Simulation summary

When monoclinic O10P2Ti2V (#14) is calculated with r2SCAN+U and HSE06, the ε_s is 12.0.
When CB electrons in monoclinic Cd2SeTe3Zn2 (#5) is calculated with r2SCAN with spin–orbit coupling, the thermoelectric power (TEP) at 600 K with doping of 1e+18 per cubic centimetre is -299 μV K⁻¹ and the thermoelectric power (TEP) at 600 K with doping of 1e+19 per cubic centimetre is -129 μV K⁻¹.
We ran DFT (r2SCAN) on monoclinic Hf3O8Sr2 (#12) and found that its Frohlich coupling strength for holes is 5.74 and its average LO phonon energy is 68 meV.
When monoclinic titanium tetrafluoride (TiF4) (#15) (at 300 K) is calculated with r2SCAN+rVV10, the phonon thermal conductivity in the a direction inside one 100 nm grain is 1.3 W/m·K, the κ_L ∥ b (within one 100 nm grain) is 1.0 W/m·K and the intragranular κ_lat along the c axis (grain size 100 nm) is 2.3 W/m·K.